DFT results

DFT-r2SCAN gives cubic Mg<sub>3</sub>WO<sub>6</sub> in Pa-3 a calculated band gap of 4.07 eV. DFT-HSE06 gives monoclinic Na<sub>2</sub>NpSbTe<sub>4</sub> in P2/m a calculated band gap of 1.35 eV. DFT-HSE06 gives HfSnTe4 in Cmc21 a calculated band gap of 0.62 eV. DFT-HSE06 gives cubic Sr<sub>4</sub>Bi<sub>6</sub>O<sub>19</sub> in I23 a calculated band gap of 1.53 eV. DFT-HSE06 gives orthorhombic Tb<sub>3</sub>YN<sub>4</sub> in Cmmm (remark: 4f levels left out) a calculated band gap of 0.86 eV. DFT-HSE06 gives monoclinic CrTi<sub>4</sub>Te<sub>8</sub> in C2/m a calculated band gap of 0.00 eV. DFT-HSE06 gives orthorhombic CsCuAm<sub>2</sub>S<sub>4</sub> in Cmcm a calculated band gap of 0.64 eV. DFT-HSE06 predicts that tetragonal Sr(OH)Cl·2H<sub>2</sub>O in P4/nmm has a calculated band gap of 6.84 eV. DFT-HSE06 gives orthorhombic K<sub>8</sub>Bi<sub>2</sub>Te in Immm a calculated band gap of 0.77 eV. DFT-HSE06 predicts that monoclinic Ba<sub>2</sub>CeBe<sub>2</sub>As<sub>4</sub> in C2/m has a calculated band gap of 0.91 eV. DFT-HSE06 predicts that rhombohedral Tl<sub>4</sub>ScPu<sub>3</sub>S<sub>8</sub> in R-3m has a calculated band gap of 2.19 eV. DFT-r2SCAN predicts that monoclinic Na<sub>3</sub>PaHf<sub>2</sub>Se<sub>6</sub> in C2/m has a calculated band gap of 0.00 eV. DFT-r2SCAN gives rhombohedral SrAl<sub>3</sub>(BO<sub>3</sub>)<sub>4</sub> in R32 a calculated band gap of 0.11 eV. GW (G0W0@HSE06) predicts that cubic indium nitride has a calculated band gap of 0.61 eV. Experimentally, it has a band gap of 0.61 eV (zincblende, direct). DFT-r2SCAN gives cubic HfZrCoIr in F-43m a calculated band gap of 0.00 eV. DFT-HSE06 gives aubertite (CuAl(SO<sub>4</sub>)<sub>2</sub>Cl·14H<sub>2</sub>O) a calculated band gap of 4.90 eV.